DFT results

- CuZn32Se32 (R3m), (01-12) surface: PET-MAD, on structures that it relaxed and DFT didn't (remark: on the first side of (01−12), C next to Cu, H to Cu and Zn) energy of CH4's fragments side by side by a learned potential, which relaxed the structures 1.03 eV